r2SCAN with HSE06's shift gives amorphous 61.1Ta2O5–13Bi2O3–11.1La2O3–14.8ZrO2 (mol%) (remark: a learned potential made the glass) a computed optical band gap (Tauc) of 4.453 eV and an optical constant n at 633 nm of 2.154.
r2SCAN with HSE06's shift gives amorphous Al0.63Si0.37O1.184N0.334 (remark: a learned potential made the glass) a computed optical band gap (Tauc) of 5.315 eV and an optical constant n at 633 nm of 1.699.